## pristine Cu(111), HfCl4 adsorbed on a full inhibitor layer of (dimethylamino)dimethyl(octyl)silane (bound by SiMe2(nOct)(NMe2) → SiC12H28N* + ½ H2; 1.3 per nm²), in-plane cell area 1.48 nm²
r²SCAN+rVV10 results
minimum interatomic distance between Hf of the adsorbed molecule and H of the inhibitor layer: 3.23 Å
z(Hf, precursor) − z(top heavy atom, undisturbed layer): 1.2 Å
total Bader charge of the adsorbed molecule: 0.00 e

## bare W(110), bis(cyclopentadienyl)dimethylhafnium adsorbed on a full inhibitor layer of butanal (bound by butanal → C4H7O* + ½ H2; 4.0 per nm²), 1.48 nm² cell
r²SCAN+rVV10 results
minimum interatomic distance between Hf of the adsorbed molecule and H of the inhibitor layer: 3.18 Å
z(Hf, precursor) − z(top heavy atom, undisturbed layer): 3.3 Å
total Bader charge of the adsorbed molecule: 0.01 e

## pristine Ru(0001), tetrakis(dimethylamido)hafnium adsorbed on a full inhibitor layer of diethyl sulfide (bound by Et2S → C2H5S* + C2H5*; 2.5 per nm²), in-plane cell area 1.57 nm²
r²SCAN+rVV10 results
minimum interatomic distance between Hf of the adsorbed molecule and H of the inhibitor layer: 3.24 Å
z(Hf, precursor) − z(top heavy atom, undisturbed layer): 2.6 Å
total Bader charge of the adsorbed molecule: 0.01 e